First-principles data

PBEsol run on HfTi3O8 [Cmmm], -3% biaxial strain in the (100) plane finished: hole conductivity effective mass (directional harmonic mean) = 2.853 m_e, ΔE vs. the undeformed cell = 39.72 meV/atom, mean in-plane stress (negative in compression) = -20.22 GPa
PBE run on YScIn2N4 [I4/mmm], +3% shear strain between [001] and [100] finished: average nearest-neighbor distance = 2.325 Å, minimum distance from Sc to its nearest neighbors = 2.268 Å, maximum first-shell Sc–neighbour separation r_max = 2.364 Å